crystal  functional  ΔE_ST (triplet minus singlet) [kJ mol⁻¹]
gaseous RuO(CH3CH(CH3)O)F3  PW6B95-D3(BJ)//ωB97X-D3(BJ)  23.3